First-principles data

Co-Rh compound Co2Rh [Cm]
functional: r2SCAN meta-GGA
atomic volume: 12.0 Å^3/atom

TaMoCo6 [Pmm2]
functional: r2SCAN meta-GGA
atomic volume: 12.1 Å^3/atom